First-principles data

Task: estimate the ωB97X-D3(BJ) result for gaseous Li(Me-amd) (name: (N,N'-dimethylacetamidinato)lithium).
Answer: Hirshfeld atomic charge of Li 0.51 e and Hirshfeld charge on the N,N'-dimethylacetamidinato ligand -0.51 e